{"formula": "3C-silicon carbide", "case": "pair made of a carbon-site vacancy and boron on the carbon site, ground-state configuration in each charge state", "xc": "DD-r2SCAN", "remark": "not checked against measurements", "relaxation volume (charge 0) [Å³]": 3.4, "slope of the formation energy with tensile biaxial strain in the (001) plane (charge 0, minimum over orientations) [meV/%]": -145, "slope of the formation energy with tensile biaxial strain in the (001) plane (charge 0, maximum over orientations) [meV/%]": 89, "slope of the formation energy with tensile strain under uniaxial stress along [110] (charge 0, minimum over orientations) [meV/%]": -82, "slope of the formation energy with tensile strain under uniaxial stress along [110] (charge 0, maximum over orientations) [meV/%]": 58}
{"formula": "HfO2", "sg": "Pca21", "case": "vacancy of O, in its lowest form at each charge", "xc": "DD-r2SCAN", "remark": "not checked against measurements", "relaxation volume (charge +2, Fermi level at the valence band top) [Å³]": 0.5, "relaxation volume (charge +2, Fermi level at the conduction band bottom) [Å³]": 4.1, "slope of the formation energy with tensile biaxial strain in the (001) plane (charge +2, Fermi level at the valence band top) [meV/%]": -69, "slope of the formation energy with tensile strain under uniaxial stress along [100] (charge +2, Fermi level at the valence band top) [meV/%]": -20}
{"formula": "rutile germania", "sg": "P4_2/mnm, no. 136", "case": "interstitial manganese, at the global minimum of its migration energy profile", "xc": "PBEsol", "remark": "not checked against measurements", "relaxation volume (charge +3, Fermi level at the valence band top) [Å³]": 19.6, "relaxation volume (charge +3, Fermi level at the conduction band bottom) [Å³]": 44.3}
{"formula": "diamond cubic Si", "sg": "Fd-3m", "case": "Ge on Si's site next to a vacancy of Si, in its lowest form at each charge", "xc": "HSE06", "relaxation volume (charge +1, Fermi level at the valence band top) [Å³]": -7.6, "relaxation volume (charge +1, Fermi level at the conduction band bottom) [Å³]": -10.5, "slope of the formation energy with tensile biaxial strain in the (001) plane (charge +1, Fermi level at the valence band top, minimum over orientations) [meV/%]": 26, "slope of the formation energy with tensile biaxial strain in the (001) plane (charge +1, Fermi level at the valence band top, maximum over orientations) [meV/%]": 118, "slope of the formation energy with tensile strain under uniaxial stress along [110] (charge +1, Fermi level at the valence band top, minimum over orientations) [meV/%]": -13, "slope of the formation energy with tensile strain under uniaxial stress along [110] (charge +1, Fermi level at the valence band top, maximum over orientations) [meV/%]": 108}
{"formula": "monoclinic gallium(III) oxide", "case": "yttrium on the gallium site, ground-state configuration in each charge state", "xc": "HSE06", "remark": "not checked against measurements", "relaxation volume (charge 0) [Å³]": 12.9, "slope of the formation energy with tensile biaxial strain in the (001) plane (charge 0) [meV/%]": -231, "slope of the formation energy with tensile strain under uniaxial stress along [100] (charge 0) [meV/%]": -48}
{"formula": "wurtzite AlN", "sg": "P63mc", "case": "interstitial Co, in the lowest form on its migration path", "xc": "r2SCAN", "remark": "not checked against measurements", "relaxation volume (charge +1, Fermi level at the valence band top) [Å³]": 8.5, "relaxation volume (charge +1, Fermi level at the conduction band bottom) [Å³]": 15.3}
{"formula": "NiSi (nickel monosilicide)", "sg": "Pnma, no. 62", "case": "magnesium on the nickel site", "xc": "r2SCAN", "relaxation volume (192-site supercell) [Å³]": 10.3, "distance from the defect atom to the nearest Si atom [Å]": 2.45, "displacement of the Mg defect atom from the center of its site [Å]": 0.17, "Bader charge of the Mg defect atom [e]": 1.59}
{"formula": "alpha-quartz silica", "case": "iridium on the silicon site, ground-state configuration in each charge state", "xc": "DD-r2SCAN", "remark": "not checked against measurements", "relaxation volume (charge +1, Fermi level at the valence band top) [Å³]": -1.7, "relaxation volume (charge +1, Fermi level at the conduction band bottom) [Å³]": 18.9, "slope of the formation energy with tensile biaxial strain in the (001) plane (charge +1, Fermi level at the valence band top) [meV/%]": 35, "slope of the formation energy with tensile strain under uniaxial stress along [100] (charge +1, Fermi level at the valence band top, minimum over orientations) [meV/%]": -10, "slope of the formation energy with tensile strain under uniaxial stress along [100] (charge +1, Fermi level at the valence band top, maximum over orientations) [meV/%]": 51}
{"formula": "beta-silicon nitride", "case": "interstitial boron, at the global minimum of its migration energy profile", "xc": "PBEsol", "remark": "a rival form or path lies close; not checked against measurements", "relaxation volume (charge -1, Fermi level at the valence band top) [Å³]": 10.1, "relaxation volume (charge -1, Fermi level at the conduction band bottom) [Å³]": 8.0}
{"formula": "sapphire (aluminum oxide)", "case": "bismuth on the aluminum site, ground-state configuration in each charge state", "xc": "DD-r2SCAN", "remark": "not checked against measurements", "relaxation volume (charge 0) [Å³]": 16.4, "slope of the formation energy with tensile biaxial strain in the (001) plane (charge 0) [meV/%]": -585, "slope of the formation energy with tensile strain under uniaxial stress along [100] (charge 0) [meV/%]": -206}
{"formula": "wurtzite GaN", "sg": "P63mc", "case": "interstitial Co, in its lowest form at each charge", "xc": "r2SCAN", "remark": "not checked against measurements", "relaxation volume (charge +1, Fermi level at the valence band top) [Å³]": 10.1, "relaxation volume (charge +1, Fermi level at the conduction band bottom) [Å³]": 15.9, "slope of the formation energy with tensile biaxial strain in the (001) plane (charge +1, Fermi level at the valence band top) [meV/%]": -260, "slope of the formation energy with tensile strain under uniaxial stress along [100] (charge +1, Fermi level at the valence band top) [meV/%]": -88}
{"formula": "NiAl (nickel monoaluminide)", "sg": "Pm-3m, no. 221", "case": "interstitial oxygen", "xc": "r2SCAN", "relaxation volume (216-site supercell) [Å³]": 12.1, "distance from the defect atom to the nearest Al atom [Å]": 1.77}
{"formula": "fcc Ir", "sg": "Fm-3m", "case": "vacancy of Ir, in the lowest form on its migration path", "xc": "r2SCAN", "remark": "the same calculation in PBEsol missed its lab check", "relaxation volume [Å³]": -5.4}
{"formula": "monoclinic zirconium dioxide", "sg": "P2_1/c, no. 14", "case": "interstitial carbon, at the global minimum of its migration energy profile", "xc": "r2SCAN", "remark": "a rival form or path lies close; an unsure charge correction; not checked against measurements", "relaxation volume (charge +4, Fermi level at the valence band top) [Å³]": 17.7, "relaxation volume (charge +4, Fermi level at the conduction band bottom) [Å³]": 18.2}
{"formula": "ordered Hf0.5Zr0.5O2", "sg": "Pc, no. 7", "case": "chromium on the hafnium site, atomically ordered alloy, global-minimum geometry for each charge state q", "xc": "r2SCAN", "remark": "not checked against measurements", "relaxation volume (charge -2, Fermi level at the valence band top) [Å³]": 2.7, "relaxation volume (charge -2, Fermi level at the conduction band bottom) [Å³]": -1.4}
{"formula": "zincblende gallium arsenide", "case": "interstitial titanium, at the global minimum of its migration energy profile", "xc": "HSE06", "remark": "the same calculation in r2SCAN missed its lab check", "relaxation volume (charge +1, Fermi level at the valence band top) [Å³]": 12.5, "relaxation volume (charge +1, Fermi level at the conduction band bottom) [Å³]": 31.3}